Computed values

diamond-cubic Ge in No. 227, aluminum on a lattice site adjacent to nitrogen on a lattice site, at the measured lattice, charge -1, spin 1/2, about Cs symmetry, nucleus: Ge with 4 Ge at 2.45 Å, 4.05 Å from the atom with the most spin, mean of 2 alike / PBEsol on HSE06 geometries (remark: this charge is never the stable one; the isotropic part lacks core polarization) / isotropic hyperfine coupling A_iso of the ⁷³Ge nucleus -11.4 MHz / ⁷³Ge anisotropic hf coupling A_aniso (A∥ = A_iso + 2A_aniso) -1.63 MHz